Simulation summary

| compound | space group | case | method | remark | result |
|---|---|---|---|---|---|
| ThSi2-type yttrium disilicide | I4₁/amd | Ag(Si) defect, 12.5% Ag | HSE06 hybrid DFT | - | density of states N(E) averaged over approximately E_F ± 0.4 eV 0.275 states/eV per atom |
| rhombohedral Ni₂CuAl₅ | R3m | v(Ni)⁰ defect (12-fold site), 32-atom cell | HISS | - | density of states N(E) averaged over approximately E_F ± 0.4 eV 0.273 states/eV per atom |
| tetragonal Ca₃HfPd₄ | P4/mmm | Ti(Hf) defect, 1 in 4 | DFT (PBEsol) | - | density of states N(E) averaged over approximately E_F ± 0.4 eV 0.527 states/eV per atom |
| Ti4GaC2 | Cmcm | neutral Ti vacancy (14-fold site), 42-atom cell | HSE03 | - | density of states N(E) averaged over approximately E_F ± 0.4 eV 0.418 states/eV per atom |
| V4W4Sn | Imm2 | - | r2SCAN meta-GGA | - | density of states N(E) averaged over approximately E_F ± 0.4 eV 0.868 states/eV per atom |
| rhombohedral Zr₂Ti₂VC₅ | R3̄m | B(C) defect (next to 3 Ti and 3 Zr), 1 in 20 | DFT (PBEsol) | - | density of states N(E) averaged over approximately E_F ± 0.4 eV 0.274 states/eV per atom |
| LaY14Zr | P4/mmm | neutral La-on-Y antisite (site 4 of 5), 32-atom cell | HSE06 hybrid DFT | - | density of states N(E) averaged over approximately E_F ± 0.4 eV 1.328 states/eV per atom |
| triclinic iron tetranitride (FeN₄) | P1̄ | C(N) defect (3-fold site), 1 in 28 | HSE06 hybrid DFT | doubtful: the cell isn't fully relaxed | density of states N(E) averaged over approximately E_F ± 0.4 eV 0.014 states/eV per atom; net magnetic moment of the simulation cell (spin only) 1 μ_B; largest atomic spin magnetic moment 1.061 μ_B |
| monoclinic Nb₅CrCN₅ | Pm | Ti(Nb) defect (site 2 of 5), 1 in 10 | r2SCAN meta-GGA | not the ground state | density of states N(E) averaged over approximately E_F ± 0.4 eV 0.375 states/eV per atom; spin polarisation near the Fermi level 6.46 %; net magnetic moment of the simulation cell (spin only) 5.785 μ_B; largest atomic spin magnetic moment 2.744 μ_B |
| rhombohedral Hf₃Pd₄ | R3̄ | Mo(Hf) defect, 1 in 12 | DFT (PBEsol) | - | density of states N(E) averaged over approximately E_F ± 0.4 eV 0.647 states/eV per atom |
| Y3Ag2Al7 | C2/m | - | HSE06 hybrid DFT | - | density of states N(E) averaged over approximately E_F ± 0.4 eV 0.290 states/eV per atom |
| Si5C | Cmc21 | neutral C vacancy, 60-atom cell | GFN1-xTB (tight binding) | - | density of states N(E) averaged over approximately E_F ± 0.4 eV 0.159 states/eV per atom |
| orthorhombic Pt₆Ni₅P | Immm | - | r2SCAN+rVV10 | - | density of states N(E) averaged over approximately E_F ± 0.4 eV 0.950 states/eV per atom; spin polarisation near the Fermi level -61.99 %; largest atomic spin magnetic moment 0.941 μ_B |
| tetragonal Rh₄NiIn₅ | P4/mmm | Pb(In) defect (site 1 of 3), 1 in 20 | DFT (PBEsol) | - | density of states N(E) averaged over approximately E_F ± 0.4 eV 0.460 states/eV per atom |
| cubic Mg₂Sc₆CO | Fm3̄m | Zn(Mg) defect, 1 in 6 | r2SCAN meta-GGA | - | density of states N(E) averaged over approximately E_F ± 0.4 eV 0.760 states/eV per atom |
| tetragonal Cr₂FeRhN | P4/mmm | - | HSE06 hybrid DFT | - | density of states N(E) averaged over approximately E_F ± 0.4 eV 0.455 states/eV per atom; spin polarisation near the Fermi level 2.43 %; largest atomic spin magnetic moment 3.077 μ_B |
| L12 Ni₃Sn | - | vanadium dopant on a nickel site, 1 in 24 | HSE06 hybrid DFT | doubtful: the cells may be in different spin or electronic states, so their differences needn't come from the stated change | density of states N(E) averaged over approximately E_F ± 0.4 eV 0.242 states/eV per atom; net magnetic moment of the simulation cell (spin only) 13.32 μ_B |
| hexagonal titanium monoxide (TiO) | P6̄2m | Fe(Ti) defect (6-fold site), 1 in 18 | DFT (PBEsol) | doubtful: the average over energy may be far from the value at the Fermi level itself, and can even change the other way | density of states N(E) averaged over approximately E_F ± 0.4 eV 0.212 states/eV per atom |
| triclinic Au₅In₆Sb₄ | P1 | - | HSE06 hybrid DFT | - | density of states N(E) averaged over approximately E_F ± 0.4 eV 0.326 states/eV per atom |
| monoclinic BaZnIn | C2/m | Inᵢ⁰ defect, 24-atom cell | r2SCAN meta-GGA | - | density of states N(E) averaged over approximately E_F ± 0.4 eV 0.504 states/eV per atom |
| hcp hafnium | P6₃/mmc | Nᵢ⁰ defect, 36-atom cell | r2SCAN meta-GGA | - | density of states N(E) averaged over approximately E_F ± 0.4 eV 0.737 states/eV per atom |
| Hf2CSn | R-3m | neutral Hf interstitial, 28-atom cell | DFT (PBEsol) | - | density of states N(E) averaged over approximately E_F ± 0.4 eV 0.455 states/eV per atom |
| TiCuAl4 | I4/mmm | W substituting for Ti, 1 in 4 | HSE06 hybrid DFT | - | density of states N(E) averaged over approximately E_F ± 0.4 eV 0.439 states/eV per atom |
| ScGeTe3 | - | sheet | DFT (PBEsol) | - | density of states N(E) averaged over approximately E_F ± 0.4 eV 0.441 states/eV per atom |